Calculated properties

Formula, Space group, Case, Functional, Remark, Formation energy [eV]
Zr2Sn3S3Se7, Cm, "neutral S vacancy (next to 1 Sn and 2 Zr), 30-atom cell, from the pure elements", DFT (LDA), doubtful: it includes the strain energy of another functional's geometry, 1.82
ordered CdS₀.₃₇₅Se₀.₆₂₅, P3m1, "neutral S monovacancy (site 3 of 3), 48-atom cell, from the pure elements", r2SCAN+SOC, doubtful: it includes the strain energy of another functional's geometry, 3.22
Zr₂V₃Ir, P6₃/mmc, "neutral Zr monovacancy, 36-atom cell, from the pure elements", DFT (r2SCAN), -, 5.00
Co₂PtNi₂Al₅, P4mm, "neutral Al monovacancy (next to 8 Co), 40-atom cell, from the pure elements", DFT (r2SCAN), -, 3.33
LuPdAs, P31m, "neutral interstitial H atom, 27-atom cell, from the pure elements", DFT (PBEsol), -, 0.67
Ag₉ZnIn₂, P4/mmm, "neutral In monovacancy, 24-atom cell, from the pure elements", PET-OMat-S (machine-learned potential), -, 0.76
Zr₅TaZn₄, P4/mmm, "neutral Zr monovacancy (site 1 of 3), 40-atom cell, from the pure elements", PET-OMat-S (machine-learned potential), -, 1.82
InGa₄P₂As₃, I4̄m2, "neutral P antisite on the Ga site (next to 4 As), 50-atom cell, from the pure elements", r2SCAN+D4+SOC, doubtful: it includes the strain energy of another functional's geometry, 2.84